When Sn diffusion along the Σ5(310)[001] STGB in fcc Rh is calculated with DFT-PBEsol (remark: the same calculation in r2SCAN missed its lab check; may depend on the cell's width), the migration barrier of the Sn interstitial or interstitialcy (along [1-30]) is 1.05 eV.
We ran ωB97M-V/SMD//B3LYP-D4 on Si–Ge scission in SiGe by F⁻(aq) with NH4⁺(aq) (cluster model: SiH2(GeH3)-GeH3) (with 3 extra water molecules treated explicitly, 1 mol L⁻¹ preassembled etchant, via an associative pathway) (remark: this method missed its lab check) and found that its electronic energy of the product complex relative to the separated reactants is -69.8 kJ/mol.
When a single Cl atom on suspended graphene containing a hexavacancy (one C6 ring removed) (atom at the site where it lands) is calculated with rev-vdW-DF2 on r2SCAN+rVV10 geometries, the net spin moment is 1 μB, the size of the largest atomic moment that opposes the main one (in its PAW sphere) is 0.50 μB and the size of the largest atomic moment (in its PAW sphere) is 0.51 μB.
We ran DFT-r2SCAN on an O atom (bonded to 1 In and 2 Ga at 1.83 to 2.12 Å) (the lower in coupling of 2 such) in amorphous In-Ga-O with In:Ga = 1:2 (defect-free, melt-quenched sample 3) (remark: such values missed their lab check; a learned potential made the glass) and found that its quadrupole coupling C_Q of ¹⁷O is 4.44 MHz and its field-gradient asymmetry η is 0.62.
We ran DFT-r2SCAN on a Ga atom (bonded to 4 O; 3.52 Å from the defect) at an O vacancy (charge +2; the missing O was bonded to 2 Ga and 2 Zn; nearest metals Ga at 2.2 Å, Zn at 2.4 Å, Ga at 2.4 Å, Zn at 2.7 Å and Zn at 2.8 Å) in amorphous Ga-Zn-O with Ga:Zn = 2:1 (remark: not checked against measurements; a learned potential made the glass; without the cell's charged background, about 0.2 eV higher per unit of positive charge; with the core hole its sign may differ) and found that its initial-state Ga 1s binding-energy shift (relative to its element's mean in the defect-free film) is -0.19 eV and its initial-state Ga 1s binding-energy shift (relative to the same atom without the defect) is 0.09 eV.
When gas-phase ligand exchange between WH(O)F3 and SiH4 to form WH2(O)F2 and SiH3F is calculated with PW6B95-D3(BJ)//ωB97X-D3(BJ) (remark: not checked against measurements), the reaction enthalpy at 298 K is -6.0 kJ/mol.
When HF-mediated Si–N bond scission in the SiCN model cluster SiF3-N(CH3)SiH3 in water (3 additional explicit water molecules, 1 M etchant, associative mechanism) is calculated with ωB97M-V/SMD//B3LYP-D4 (remark: this method missed its lab check), the Gibbs energy of the reactant complex relative to the separated reactants (25 °C) is 30.3 kJ/mol, the Gibbs energy of the first transition state relative to the separated reactants (Si-F forms and H transfer, 25 °C) is 33.6 kJ/mol, the Gibbs energy of the first intermediate relative to the separated reactants (adduct, 25 °C) is 8.7 kJ/mol, the Gibbs energy of the second intermediate relative to the separated reactants (adduct, 25 °C) is -28.2 kJ/mol, the Gibbs energy of the third transition state relative to the separated reactants (Si-O forms, 25 °C) is -16.9 kJ/mol and the Gibbs energy of the third intermediate relative to the separated reactants (adduct, 25 °C) is -55.7 kJ/mol.
When a Ti-on-Al substitution in AlN (μ_tot(q = +1) = 0 μB, μ_tot(q = 0) = 1 μB) is calculated with r2SCAN + one-dimensional multiphonon theory with HSE06 coupling (remark: from an extrapolated curve; other routes probably dominate; such values missed their lab check badly, and real capture can be far faster), the direct multiphonon capture cross-section at 300 K (electron capture at charge +1) is 5.1e-18 cm².
When an O atom (bonded to 2 In, 1 Ga and 1 Zn; to 2 In and 1 Ga without the defect; 3.21 Å from the defect) at interstitial H (charge +1; as a hydroxyl; nearest metals Ga at 2.4 Å, Ga at 2.5 Å, Ga at 2.5 Å, Zn at 2.6 Å and In at 3.1 Å) in amorphous In-Ga-Zn oxide (In:Ga:Zn = 1:3:2) is calculated with DFT-r2SCAN (remark: not checked against measurements; a learned potential made the glass; without the cell's charged background, about 0.2 eV higher per unit of positive charge; with the core hole its sign may differ), the initial-state O 1s binding-energy shift (relative to its element's mean in the defect-free film) is 0.29 eV and the initial-state O 1s binding-energy shift (relative to the same atom without the defect) is 0.49 eV.
We ran DFT-r2SCAN on interstitial F in amorphous In-Ga oxide (In:Ga = 1:1) (remark: a learned potential made the glass; not checked against measurements; a lower hop is often missed; one hop doesn't show how mobile it is) and found that its standard deviation over sites of the lowest single-hop barrier (charge -1, F moves to another place) is 0.25 eV.
When an O atom (bonded to 3 Ga; 3.52 Å from the defect) at an O vacancy (charge 0; the missing O was bonded to 1 In and 2 Ga; nearest metals In at 1.8 Å, Ga at 1.8 Å, Ga at 3.0 Å, Ga at 3.1 Å and Ga at 3.5 Å) in amorphous In-Ga-O with In:Ga = 1:5 is calculated with DFT-r2SCAN (remark: such values missed their lab check; a learned potential made the glass), the quadrupole coupling C_Q of ¹⁷O is 5.87 MHz and the field-gradient asymmetry η is 0.67.
We ran r2SCAN+rVV10 on the removal of one surface atom as PCl3(g) on initially bare InP(110), after adsorbing 10.9 Cl per nm² (1.47 nm² cell) (remark: not checked against measurements; a rebuilt layer, which a real surface needn't reach; an upper bound) and found that its removal energy (at the easiest site found, with any ligands taken from the surface) is 2.86 eV.
We ran r2SCAN-D4//ωB97X-D3(BJ) on gas-phase Cl2 activation by RhH(CO)3 through oxidative addition to yield RhHCl2(CO)3 (remark: the same calculation in ωB97M-V missed its lab check on transition metals' reaction enthalpies; the path may end in a higher isomer of the product) and found that its reaction enthalpy at 298 K is -211.3 kJ/mol.
When the recoil ejection of Si from the surface of (2×1)-reconstructed silicon (100) surface with one fluorine atom bonded to each dimer atom (0 K, 1.18 nm² cell, one trajectory: Si kicked outward along the normal with 13.61 eV, 4 Si-Si bonds to the surface, 2.71 Å below the topmost atom) is calculated with r2SCAN molecular dynamics, the gain in potential energy (at 55.36 fs) is 8.41 eV, the gain in potential energy (at 67.39 fs) is 9.06 eV, the gain in potential energy (at 78.66 fs) is 9.64 eV, the gain in potential energy (at 93.81 fs) is 9.93 eV and the gain in potential energy (at 110.54 fs) is 10.41 eV.
When Ir(CH2CHCH2)(CO)2* → Ir(CH2CHCH2)(CO)* + CO* on Ir(100) is calculated with optB88-vdW//rev-vdW-DF2 (remark: the same calculation in rev-vdW-DF2 missed its lab check), the activation barrier from the adsorbed reactant is 0.05 eV.
We ran r2SCAN on r2SCAN+rVV10 geometries on an O atom (in C4MoO4; bonded to C, and to 3 Ti of the surface; one of 3 alike) of reacted Mo(CO)6 (split into C4MoO4 (on Ti), C (on Ti), O (on Ti) and CO (on Ti)) on pristine titanium (0001) substrate (surface coverage 0.84 nm⁻²) (remark: other products may be lower) and found that its Bader charge of O (ground state) is -1.24 e, its Bader charge of O (with the core hole, counting its charge) is -0.79 e, its adsorbate's gain of Bader electrons with the core hole (which overstates the charge transfer) is 0.71 and its range of the initial-state O 1s shifts over the like atoms (highest less lowest) is 0.12 eV.